SiCl₄ on 1 ML H-capped Si(111) (one H atop each top Si), not dissociated, surface concentration 0.87E14 cm-2 / HSE06-D3//r2SCAN+rVV10 (remark: not checked against measurements) / adsorption energy (negative if bound) -0.41 eV
SiH₂I₂ adsorption complex on clean Co(0001), not dissociated, surface concentration 1.19E14 cm-2 / vdW-DF2 (remark: the same calculation in r2SCAN+rVV10 missed its lab check; at best metastable, as a reacted form is lower in r2SCAN+rVV10) / adsorption energy (negative if bound) -0.52 eV
TiCl4 adsorbed on bare Mo(110), coverage 0.89 per nm², intact / rev-vdW-DF2 (remark: the same calculation in r2SCAN+rVV10 missed its lab check; partly dissociated, with a bond stretched by over 18%; at best metastable, as a reacted form is lower in r2SCAN+rVV10) / adsorption energy (negative if bound) -3.58 eV
dicobalt hexacarbonyl tert-butylacetylene adsorbed on bare C54-TiSi2(001), not dissociated, surface concentration 0.64E14 cm-2 / r2SCAN+rVV10 (remark: not checked against measurements; partly dissociated, with a bond stretched by over 18%; the thin slab distorts; the surface is metastable, as it has a lower form) / adsorption energy (negative if bound) -4.92 eV
ZrF4 adsorbed on hydroxylated α-Al2O3(0001), with 15.3 bridging OH per nm², coverage 0.73 per nm², intact / RPBE-D3//r2SCAN+rVV10 (remark: not checked against measurements) / adsorption energy (negative if bound) -1.75 eV
Sn(NMe2)4 adsorbed on bare AlN(10-10), not dissociated, surface concentration 0.59E14 cm-2 / HSE06-D3//r2SCAN+rVV10 (remark: not checked against measurements; at best metastable, as a reacted form is lower in r2SCAN+rVV10) / adsorption energy (negative if bound) -5.64 eV
CF adsorbed on OH-terminated amorphous HfO₂ (6.7 OH nm⁻²), not dissociated, surface concentration 0.84E14 cm-2 / RPBE-D3//r2SCAN+rVV10 (remark: not checked against measurements; one small patch, and a learned potential made the glass; at best metastable, as a reacted form is lower in r2SCAN+rVV10; a bond of the surface opens) / adsorption energy (negative if bound) -2.17 eV
atomic H adsorbed on a free monolayer of MoS2, with one top S in 16 missing, 0.72 adsorbates per nm² / HSE06-D3//r2SCAN+rVV10 (remark: not checked against measurements) / adsorption energy (negative if bound) -2.78 eV / ΔE_ads relative to ½ H₂(g) -0.51 eV
AlEt3 adsorbed on Ir(111), with a quarter layer of O in fcc hollows (2×2), not dissociated, surface concentration 0.98E14 cm-2 / rev-vdW-DF2 (remark: not checked against measurements; counts from the monomer, though the vapour can be largely dimers; at best metastable, as a reacted form is lower in r2SCAN+rVV10) / adsorption energy (negative if bound) -2.02 eV
cyclo[C(CHCH3)CHCHCHCH] adsorbed on Ni-terminated δ-Ni2Si(100) (axes b < a < c) / RPBE//rev-vdW-DF2 (remark: the same calculation in rev-vdW-DF2 missed its lab check) / adsorption energy E_ads (negative = bound) -1.12 eV / formation energy relative to CH₄(g) and H₂(g) 7.91 eV
Mo(NMe2)4 adsorbed on bare RuO2(110), coverage 0.85 per nm², intact / rev-vdW-DF2 (remark: the same calculation in r2SCAN+rVV10 missed its lab check; at best metastable, as a reacted form is lower in r2SCAN+rVV10) / adsorption energy (negative if bound) -4.24 eV
SiCl₄ on NH-terminated θ-TaN(0001), a complete NH layer occupying the next N sites, not dissociated, surface concentration 1.12E14 cm-2 / r2SCAN+rVV10 (remark: not checked against measurements; an idealized termination) / adsorption energy (negative if bound) -0.42 eV
pyridine adsorbed on α-cristobalite SiO2(101) with 4.9 Si-CH3 per nm², coverage 0.61 per nm², intact / HSE06-D3//r2SCAN+rVV10 (remark: not checked against measurements) / adsorption energy (negative if bound) -0.40 eV
H₂S + bare diamond(100)-(2×1) symmetric-dimer system, not dissociated, surface concentration 0.99E14 cm-2 / HSE06-D3//r2SCAN+rVV10 (remark: the same calculation in r2SCAN+rVV10 missed its lab check; at best metastable, as a reacted form is lower in r2SCAN+rVV10) / adsorption energy (negative if bound) -0.29 eV
GaMe3 adsorbed on bare NiSi(010), in the setting Pnma, whose b is the shortest axis, coverage 0.89 per nm², intact / r2SCAN+rVV10 (remark: not checked against measurements; the thin slab distorts; the surface is metastable, as it has a lower form; at best metastable, as a reacted form is lower in r2SCAN+rVV10) / adsorption energy (negative if bound) -1.14 eV
SiHF₃(ads) on IrSi(011) (b < a < c setting) with outermost Si layer / optB88-vdW//rev-vdW-DF2 (remark: the same calculation in rev-vdW-DF2 missed its lab check) / adsorption energy E_ads (negative = bound) -0.31 eV / E_form (ref. HF(g), SiH₄(g), H₂(g)) -4.37 eV
acetylacetone (enol) adsorbed on Si0.5Ge0.5(100)-(2×1), with one Cl on each dimer atom, not dissociated, surface concentration 0.82E14 cm-2 / RPBE-D3//r2SCAN+rVV10 (remark: not checked against measurements; one random arrangement of the alloy) / adsorption energy (negative if bound) -0.36 eV
atomic H adsorbed on Ru(0001), with a quarter layer of O in hcp hollows (2×2), coverage 0.99 per nm² / rev-vdW-DF2 (remark: not checked against measurements) / adsorption energy (negative if bound) -2.78 eV / ΔE_ads relative to ½ H₂(g) -0.35 eV
H₂O on free-standing single-layer h-BN, not dissociated, surface concentration 0.74E14 cm-2 / rev-vdW-DF2//r2SCAN+rVV10 (remark: not checked against measurements) / adsorption energy (negative if bound) -0.13 eV
atomic Cl adsorbed on amorphous Si3N4 with 4.3 F and 4.3 NH per nm², 0.86 adsorbates per nm² / RPBE-D3//r2SCAN+rVV10 (remark: not checked against measurements; one small patch, and a learned potential made the glass; the surface is metastable, as it has a lower form; a bond of the surface opens) / adsorption energy (negative if bound) -2.35 eV / ΔE_ads relative to ½ Cl₂(g) -1.05 eV
AlMe2Cl adsorbed on fluorinated bixbyite In2O3(111), with 10.1 F per nm², not dissociated, surface concentration 0.56E14 cm-2 / rev-vdW-DF2//r2SCAN+rVV10 (remark: not checked against measurements; one of several forms of this termination; counts from the monomer, though the vapour can be largely dimers; a bond of the surface opens) / adsorption energy (negative if bound) -2.15 eV
CH₃CCH/W(110) / rev-vdW-DF2 (remark: this method missed its lab check) / adsorption energy E_ads (negative = bound) -4.42 eV / formation energy relative to CH₄(g) and H₂(g) 0.42 eV
CH₃CH₂CH₂CH₃/TiN(100) with mixed N/Ti termination / optB88-vdW//rev-vdW-DF2 (remark: the same calculation in rev-vdW-DF2 missed its lab check) / adsorption energy E_ads (negative = bound) -0.55 eV / formation energy relative to CH₄(g) and H₂(g) 1.40 eV
HfCl₄ on the fluorinated (0001) surface of wurtzite ZnO, bridging F density 5.6 nm⁻², not dissociated, surface concentration 0.92E14 cm-2 / HSE06-D3//r2SCAN+rVV10 (remark: not checked against measurements; the slab has an unscreened polarization field; a bond of the surface opens) / adsorption energy (negative if bound) -3.15 eV